Calculated properties

Q: What does r²SCAN give for InBP2 (P-3m1)?
A: The DOS within ~0.2 eV of E_F is 0.340 states/eV per atom.

Task: estimate the LDA result for SnNiRuSi (Pmn21) (+2.4% (100) biaxial strain, out-of-plane dimension fixed).
Answer: DOS within ~0.2 eV of E_F 0.481 states/eV per atom

Task: estimate the PBEsol result for hexagonal Ni2In (P63/mmc) (remark: doubtful).
Answer: DOS within ~0.2 eV of E_F 0.621 states/eV per atom

Task: estimate the RPBE result for Rb4CuAsBr3 (P-6m2).
Answer: DOS within ~0.2 eV of E_F 0.287 states/eV per atom

Q: What does PW91 give for SiGe (P63/mmc)?
A: The DOS within ~0.2 eV of E_F is 0.365 states/eV per atom and the average electron speed at the Fermi level is 11.05 10⁵ m/s.

Task: estimate the r2SCAN+rVV10 result for TaN (P-62m) (+1.5% biaxial strain in the (10-10) plane).
Answer: DOS within ~0.2 eV of E_F 0.090 states/eV per atom

Task: estimate the AM05 result for Hf2Ti2ZrN5 (R3m) (in the ZrTi2Nb2N5 lattice).
Answer: DOS within ~0.2 eV of E_F 0.336 states/eV per atom

Task: estimate the PBE result for TaCrS4 (P-6m2) (+4.5% (0001) biaxial strain, out-of-plane dimension fixed).
Answer: DOS within ~0.2 eV of E_F 0.576 states/eV per atom

Q: What does PBEsol give for CuCdO2 (P4/mmm)?
A: The DOS within ~0.2 eV of E_F is 0.593 states/eV per atom and the average electron speed at the Fermi level is 3.472 10⁵ m/s.

Task: estimate the PBE result for Re4KRbAs4 (C2/m) ((010) biaxial strain, ε = +0.5%).
Answer: DOS within ~0.2 eV of E_F 0.488 states/eV per atom

Q: What does WC give for PdNi (R-3m)?
A: The DOS within ~0.2 eV of E_F is 1.652 states/eV per atom, the average electron speed at the Fermi level is 2.829 10⁵ m/s, the spin polarization near the Fermi level is -77.20 % and the largest on-site spin moment is 0.849 μB.

Q: What does GFN1-xTB (tight binding) give for a 2D form of WNbS4 (ε_biax = +2% in plane)?
A: The DOS within ~0.2 eV of E_F is 0.869 states/eV per atom, the ΔE vs. the undeformed cell is 7.963 meV per atom and the mean normal membrane stress (tension positive) is 1.840 N/m.

Task: estimate the r²SCAN result for AlRu2Ta (P4/mmm).
Answer: DOS within ~0.2 eV of E_F 0.201 states/eV per atom, average electron speed at the Fermi level 5.041 10⁵ m/s, VRH shear modulus G 135.0 GPa, modulus of elasticity (Hill average) 342.2 GPa, elastic stiffness coefficient c11 439.3 GPa and elastic stiffness coefficient c12 151.3 GPa

Q: What does PBEsol+SOC give for AuPt (P4/mmm) (+1% (110) biaxial strain, out-of-plane dimension fixed)?
A: The DOS within ~0.2 eV of E_F is 0.737 states/eV per atom and the average electron speed at the Fermi level is 5.048 10⁵ m/s.

Q: What does MS2 give for GeTaCSn (Pmm2) (at 4.5 GPa)?
A: The DOS within ~0.2 eV of E_F is 0.458 states/eV per atom and the average electron speed at the Fermi level is 5.039 10⁵ m/s.

Task: estimate the PBE result for δ′-NbN (P63/mmc) (+0.5% biaxial strain in the (0001) plane).
Answer: DOS within ~0.2 eV of E_F 0.205 states/eV per atom, average electron speed at the Fermi level 4.746 10⁵ m/s, ΔE vs. the undeformed cell 1.191 meV per atom and half-trace of the in-plane stress tensor (compression negative) 3.362 GPa